{"formula": "Ca3Au3PSb2", "sg": "P-62m, hexagonal", "xc": "BEEF-vdW", "mean atomic volume [Å^3/atom]": 23.9}
{"formula": "Cd3Hg2S3Se2", "sg": "C2, monoclinic", "case": "(100)-oriented surface, 9.4 Å thick film", "xc": "LDA", "remark": "doubtful: it includes the strain energy of another functional's geometry", "surface energy [J m⁻²]": 0.73}
{"formula": "Zr3N2", "sg": "R3m", "case": "(11-20) surface, 6.4 Å film", "xc": "r2SCAN", "average DOS within approximately ±0.2 eV of the Fermi level [states/eV per atom]": 0.758}
{"formula": "Nb6CP2", "sg": "C2/m, monoclinic", "case": "(110)-oriented surface, 9.5 Å thick film", "xc": "SevenNet-l3i5 (machine-learned potential)", "surface energy [J m⁻²]": 2.46}
{"formula": "La3YPt8", "sg": "Cm, monoclinic", "case": "nickel substituting for platinum (NiPt) (site 1 of 4), sublattice concentration 1/24", "xc": "r²SCAN+rVV10", "average DOS within approximately ±0.4 eV of the Fermi level [states/eV per atom]": 0.474}
{"formula": "Pt7Cu", "sg": "Fm-3m, cubic", "case": "rhodium substituting for platinum (RhPt) (next to 12 Pt), sublattice concentration 1/28", "xc": "r2SCAN", "substitution energy [eV]": -0.08}
{"formula": "PtNb2Se6", "sg": "C2/m", "case": "sheet, 1 layer", "xc": "rVV10", "average DOS within approximately ±0.2 eV of the Fermi level [states/eV per atom]": 0.203}
{"formula": "KZrF5", "sg": "Immm, orthorhombic", "case": "neutral interstitial oxygen (O_i), 28 atoms per supercell", "xc": "optPBE-vdW", "calculated largest spacing between adjacent energy levels near the Fermi level [eV]": 3.698, "calculated energy gap between occupied and unoccupied states [eV]": 3.698}
{"formula": "kagome-staircase Ni3V2O8", "case": "copper substituting for nickel (Cu_Ni) (site 2 of 2), sublattice concentration 1/6", "xc": "r²SCAN+rVV10", "M_tot per cell [μB]": 11, "largest single-site spin moment (m_max) [μB]": 1.639}
{"formula": "Pb5SSe3Te", "sg": "Cm", "case": "neutral Se vacancy (site 1 of 3), 30-atom cell, from the pure elements", "xc": "HSE06", "remark": "doubtful: it includes the strain energy of another functional's geometry", "formation energy E_f [eV]": 2.46}
{"formula": "LaInO", "sg": "P4/nmm", "xc": "vdW-DF-C09", "average DOS within approximately ±0.4 eV of the Fermi level [states/eV per atom]": 0.434}
{"formula": "Cd2SiGeO6", "sg": "R3, rhombohedral", "xc": "AM05", "formation energy [eV atom⁻¹]": -1.83}